Computed values

Q: What does DFT-HSE06 give for a neutral vacant O site (site 2 of 3) in BaV$_2$O$_6$ (barium metavanadate) in C2/m (27-atom cell)?
A: The computed widest gap near the Fermi level is 1.886 eV, the computed gap between filled and empty levels is 1.277 eV, the net spin moment of the cell is 2 μB and the largest spin moment on one atom is 0.650 μB.

Q: What does DFT-HSE06 give for a neutral Sc-on-Ga antisite in ScCoNiGa in F-43m (32-atom cell)?
A: The density of states within about 0.4 eV of the Fermi level is 0.257 states/eV per atom, the spin polarisation near the Fermi level is 52.32 %, the net spin moment of the cell is 8.039 μB and the largest spin moment on one atom is 1.527 μB.

Task: estimate the DFT-HSE06 result for a Pb dopant on a Sn site in romarchite (tin(II) oxide) (1 in 16) (remark: doubtful: it includes the strain energy of another functional's geometry).
Answer: substitution energy 0.20 eV

Task: estimate the DFT (LDA) result for a neutral vacant Se site (next to 3 Ge) in Ge$_2$SbSe$_3$ in P$\bar{1}$ (36-atom cell, from the pure elements) (remark: doubtful: it includes the strain energy of another functional's geometry).
Answer: defect formation energy 1.63 eV

Task: estimate the vdW-DF3-opt2 result for TiAl6 in C2/m.
Answer: density of states within about 0.4 eV of the Fermi level 0.646 states/eV per atom

Task: estimate the DFT-r2SCAN result for ordered Cu$_2$GeSe$_{0.5}$S$_{2.5}$ in P1.
Answer: volume 18.8 Å³ per atom

Task: estimate the DFT-HSE06 result for an Ag$_2$BaSiSe$_2$Te$_2$(100) slab in C2 (11.0 Å film) (remark: doubtful: the cells may differ in a second way, such as a distortion that only some of them made, so their differences needn't come from the stated change).
Answer: electron affinity 3.53 eV

Q: What does DFT-r2SCAN give for a neutral Pt-on-Ni antisite defect (next to 6 Ni and 6 Pt) in PtNi in P2/m (36-atom cell, Ni-rich)?
A: The defect formation energy is 0.22 eV.

Q: What does DFT-HSE06 give for La$_3$CSb in P6$_3$/mmc?
A: The density of states within about 0.4 eV of the Fermi level is 0.701 states/eV per atom.

Task: estimate the r2SCAN+D3(BJ) result for a nanosheet of PtZrSe$_2$Te$_2$ in Cm (2 layers).
Answer: mean distance to the nearest neighbour 2.617 Å, height between the outermost atoms 9.782 Å and mean spacing of the layers 6.339 Å

Q: What does HSE03 give for the (11-20) surface of AgAuPdSn in P3m1 (4.6 Å film)?
A: The computed band gap is 0.00 eV.

Task: estimate the OFR2 result for Fe$_4$Mo in I4/m.
Answer: density of states within about 0.4 eV of the Fermi level 0.689 states/eV per atom, spin polarisation near the Fermi level 9.52 % and largest spin moment on one atom 2.233 μB

Q: What does r2SCAN+SOC give for ScGeTe in P4/nmm?
A: The density of states within about 0.2 eV of the Fermi level is 0.449 states/eV per atom.

Task: estimate the DFT-HSE06 result for a Co dopant on a Zn site in ZnSiO$_3$ (zinc metasilicate) in Ibam (1 in 8).
Answer: lattice constant a 9.403 Å, lattice constant b 10.90 Å, lattice constant c 5.473 Å, mean distance from the doped site to its 4 nearest neighbours 1.951 Å and change in volume per atom 0.061 %

Q: What does LDA (VWN) give for Cu$_3$Pt$_2$ in P4$_2$/m?
A: The computed band gap is 0.00 eV.

Task: estimate the PBEsol+D3(BJ) result for ordered Mg$_{0.2}$Zn$_{0.8}$Se$_{0.2}$Te$_{0.1}$S$_{0.7}$ in Pm.
Answer: hole mass (harmonic mean over directions) 0.367 m_e